Calculated properties

| Compound | Case | Method | Remark | O K-edge absorption onset shift relative to the same atom without the defect [eV] | O K-edge absorption centroid shift relative to the same atom without the defect [eV] |
|---|---|---|---|---|---|
| InGaZnO₄ with an amorphous structure | O atom (neighbours Ga at 1.89 Å (which has 4 O), Ga at 1.92 Å (4 O), In at 2.20 Å (5 O), Zn at 2.20 Å (5 O); 2.54 Å from the defect) at an O vacancy (charge +2; the missing O was bonded to 3 In and 1 Ga; nearest metals Ga at 2.2 Å, In at 2.2 Å, In at 2.3 Å, In at 2.6 Å and Ga at 3.4 Å) | r2SCAN with half a core hole | such values missed their lab check; a learned potential made the glass | -0.13 | -0.21 |